Simulation summary

- gas-phase dissociative electron attachment e⁻ + SnMe2Br2 → SnMeBr2⁻ + CH3: PBE0-D3(BJ)//ωB97X-D3(BJ) (remark: not checked against measurements) thermodynamic energy threshold E$_{thr}$ at 0 K -0.32 eV
- loss of neutral PH$_{3}$ on electron ionization of gas-phase B(PH$_{3}$) to leave B⁺ and 2 free electrons: r2SCAN-D4//ωB97X-D3(BJ) (remark: not checked against measurements; a ground state's spin is unsure) thermodynamic energy threshold E$_{thr}$ at 0 K 9.51 eV
- the gas-phase dissociative ionization e⁻ + GeH2(CF3) → GeH(CF3) + H⁺ + 2 e⁻: r2SCAN-D4//ωB97X-D3(BJ) (remark: not checked against measurements) thermodynamic energy threshold E$_{thr}$ at 0 K 16.08 eV
- gas-phase dissociative electron attachment e⁻ + MoPhF5 → MoPhF4 + F⁻: r2SCAN-D4//ωB97X-D3(BJ) (remark: not checked against measurements) thermodynamic energy threshold E$_{thr}$ at 0 K 0.17 eV
- electron-impact ion-pair formation from gas-phase W(CO)$_{5}$ producing W(CO)$_{4}$⁻ and CO⁺: ωB97M-V//ωB97X-D3(BJ) (remark: not checked against measurements) thermodynamic energy threshold E$_{thr}$ at 0 K 14.19 eV
- gas-phase dissociative electron attachment e⁻ + Pt(MeCp)Me3 → PtMe3 + MeCp⁻: PBE0-D3(BJ)//ωB97X-D3(BJ) (remark: not checked against measurements) thermodynamic energy threshold E$_{thr}$ at 0 K 1.60 eV
- the gas-phase dissociative electron attachment e⁻ + SF4 → SF3 + F⁻: r2SCAN-D4//ωB97X-D3(BJ) (remark: not checked against measurements) thermodynamic energy threshold E$_{thr}$ at 0 K 0.67 eV
- electron-impact ion-pair formation from gas-phase CH$_{2}$FCF$_{3}$ producing CF$_{3}$⁻ and CH$_{2}$F⁺, parent molecule: 1,1,1,2-tetrafluoroethane: r2SCAN-D4//ωB97X-D3(BJ) (remark: not checked against measurements) thermodynamic energy threshold E$_{thr}$ at 0 K 11.54 eV
- electron-impact dissociative attachment of CrOCl$_{3}$ gas forming CrCl$_{3}$ and O⁻: B2GP-PLYP-D3(BJ)//ωB97X-D3(BJ) (remark: not checked against measurements; spin-contaminated) thermodynamic energy threshold E$_{thr}$ at 0 K 2.44 eV
- the gas-phase ion-pair formation e⁻ + NbH4 → NbH3⁺ + H⁻ + e⁻: ωB97M-V//ωB97X-D3(BJ) (remark: not checked against measurements) thermodynamic energy threshold E$_{thr}$ at 0 K 9.98 eV
- gas-phase dissociative electron attachment e⁻ + Al(nPr)Cl2 → Al(nPr)Cl + Cl⁻: CCSD(T)//ωB97X-D3(BJ) (remark: not checked against measurements) thermodynamic energy threshold E$_{thr}$ at 0 K 1.58 eV
- the gas-phase dissociative ionization e⁻ + Hf(CF3)Cl3 → Hf(CF3)Cl2 + Cl⁺ + 2 e⁻: B2GP-PLYP-D3(BJ)//ωB97X-D3(BJ) (remark: not checked against measurements) thermodynamic energy threshold E$_{thr}$ at 0 K 18.33 eV
- electron-impact dissociative attachment of RuBr$_{2}$(CO)$_{3}$ gas forming RuBr(CO)$_{3}$ and Br⁻: r2SCAN-D4//ωB97X-D3(BJ) (remark: not checked against measurements) thermodynamic energy threshold E$_{thr}$ at 0 K -0.62 eV
- the gas-phase dissociative electron attachment e⁻ + RhH(chd) → Rh(chd)⁻ + H, chd: 1,3-cyclohexadiene: ωB97M-V//ωB97X-D3(BJ) (remark: not checked against measurements) thermodynamic energy threshold E$_{thr}$ at 0 K 2.66 eV
- electron-impact dissociative attachment of SiOCl gas forming SiO and Cl⁻: r2SCAN-D4//ωB97X-D3(BJ) (remark: not checked against measurements) thermodynamic energy threshold E$_{thr}$ at 0 K -1.34 eV
- gas-phase ion-pair formation e⁻ + ZnMe(CH2Ph) → Zn(CH2Ph)⁺ + CH3⁻ + e⁻: ωB97M-V//ωB97X-D3(BJ) (remark: not checked against measurements) thermodynamic energy threshold E$_{thr}$ at 0 K 9.85 eV